First-principles data

formula & system & functional & remark & shortest O–Ti distance between the molecule and the surface (O in the molecule, Ti in the surface) [angstrom] & height of the precursor's Ru relative to the undisturbed layer's topmost non-H atom [angstrom] & Q$_{Bader}$(adsorbate) [e] \\
\hline
bare (100) face of TiN & tricarbonyl(trimethylenemethane)ruthenium adsorbed on a full inhibitor layer of 3-hexyne (bound by hexyne → C6H9* + ½ H2; 2.8 per nm²), less one molecule per cell,, supercell area of 1.78 nm² & r²SCAN+rVV10 & its electronic state is in doubt & 2.25 & 0.2 & -0.08 \\